Computed values

Compound	System	Method	Remark	Quadrupole coupling C_Q of ¹¹⁵In [MHz]
a-InGaZnO₄	In atom (bonded to 6 O; 2.92 Å from the defect) at interstitial H (charge -1; as a hydroxyl; nearest metals Zn at 2.5 Å, Zn at 2.6 Å, In at 2.6 Å, In at 2.8 Å and Ga at 2.9 Å)	LAK on r²SCAN geometries	such values missed their lab check, which had only other elements; a learned potential made the glass; metals trap two of the electrons, and in HSE06 such forms are almost never as stable as charge +1; includes a lasting rearrangement of the glass	132